Sr$_3$Al$_2$O$_6$ [R$\bar{3}$] / PBE0 / magnetic moment per atom: 0.00 μB/atom
SrMnF$_4$ [I4$_1$/a] / r2SCAN+U / magnetic moment per atom: 0.00 μB/atom
Ca$_3$UO$_6$ [R$\bar{3}$] / r2SCAN meta-GGA / magnetic moment per atom: 0.00 μB/atom
PrP$_2$ [P2$_1$/c] / r2SCAN+rVV10 (remark: 4f moments left out) / magnetic moment per atom: 0.00 μB/atom
LaSeI [R$\bar{3}$m] / r2SCAN meta-GGA / magnetic moment per atom: 0.00 μB/atom
Sr4Fe4O11 [Cmmm] / r2SCAN meta-GGA / magnetic moment per atom: 0.00 μB/atom
K$_2$MgSnTe$_4$ [I$\bar{4}$2m] / HSE06 hybrid DFT / magnetic moment per atom: 0.00 μB/atom
Sc$_3$InO [Pm$\bar{3}$m] / r2SCAN meta-GGA / magnetic moment per atom: 0.00 μB/atom
BaLaMgRuO6 [I-4] / r2SCAN meta-GGA / magnetic moment per atom: 0.00 μB/atom
Sn$_3$Sb$_4$ [R$\bar{3}$m] / r2SCAN+rVV10 / magnetic moment per atom: 0.00 μB/atom
InGa3N4 [Cm] / r2SCAN meta-GGA / magnetic moment per atom: 0.00 μB/atom
SrAl$_2$Se$_4$ [Cccm] / r2SCAN+rVV10 / magnetic moment per atom: 0.00 μB/atom
Ti8Nb [P6/mmm] / GGA-PBEsol / magnetic moment per atom: 0.00 μB/atom
Pd$_7$Au [Fm$\bar{3}$m] / r2SCAN meta-GGA / magnetic moment per atom: 0.28 μB/atom
orthorhombic perovskite NdRhO$_3$ / HSE06 hybrid DFT (remark: 4f moments left out) / magnetic moment per atom: 0.00 μB/atom
BaCu$_2$Sb$_2$ [P4/nmm] / r2SCAN meta-GGA / magnetic moment per atom: 0.00 μB/atom
lead dysprosium telluride (PbDy2Te4) [P2/m, monoclinic] / r2SCAN meta-GGA (remark: 4f moments left out) / magnetic moment per atom: 0.00 μB/atom
Hf2ZrN4 [Pnma] / r2SCAN meta-GGA / magnetic moment per atom: 0.00 μB/atom
Cu$_3$W$_2$O$_9$ [Pnma] / r2SCAN+U / magnetic moment per atom: 0.00 μB/atom
Mg3Fe8Cd [R3m] / r2SCAN meta-GGA / magnetic moment per atom: 1.70 μB/atom
LaNi$_3$Si$_2$ [P6$_3$/mmc] / r2SCAN meta-GGA / magnetic moment per atom: 0.00 μB/atom
La$_2$MgN$_2$ [I4/mmm] / optB86b-vdW / magnetic moment per atom: 0.00 μB/atom
HfVCl$_6$ [P$\bar{3}$1c] / r2SCAN+U+rVV10 (remark: the magnetic order is undecided) / magnetic moment per atom: 0.00 μB/atom
Y$_5$Au$_2$Si$_2$ [Cmce] / r2SCAN meta-GGA / magnetic moment per atom: 0.00 μB/atom